Simulation summary

Co4NbTi5 (P4/mmm, no. 123) by r2SCAN => interband ε2 (0.5 eV) 70, interband ε2 (0.75 eV) 46, interband ε2 (1 eV) 29, interband ε2 (1.25 eV) 24, interband ε2 (1.5 eV) 22, interband ε2 (2 eV) 21
CrRhTi2 (P4/mmm, no. 123) by r2SCAN => interband ε2 (3 eV) 21, interband ε2 (5 eV) 13
AlGa2Zr2 (C2/m, no. 12) by r2SCAN => interband ε2 (3 eV) 16, interband ε2 (5 eV) 12
LaY2Se3 (Immm) by r2SCAN+rVV10 => interband ε2 (0.5 eV) 24, interband ε2 (0.75 eV) 7.3, interband ε2 (1 eV) 3.9, interband ε2 (1.25 eV) 2.9, interband ε2 (1.5 eV) 2.3, interband ε2 (2 eV) 2.9
MgNiCu2 (P4/mmm) by r2SCAN => interband ε2 (3 eV) 9.3, interband ε2 (5 eV) 7.0
Ca2HfSb4Sc (P2/m, no. 10) by r2SCAN+rVV10 => interband ε2 (3 eV) 7.3, interband ε2 (5 eV) 7.8
CuIn4PdSr2 (Amm2, no. 38) by r2SCAN => interband ε2 (0.5 eV) 48, interband ε2 (0.75 eV) 44, interband ε2 (1 eV) 33, interband ε2 (1.25 eV) 25, interband ε2 (1.5 eV) 21, interband ε2 (2 eV) 16
Bi12Pd4Sr (Im-3, no. 204) by r2SCAN+rVV10 => interband ε2 (3 eV) 13, interband ε2 (5 eV) 4.9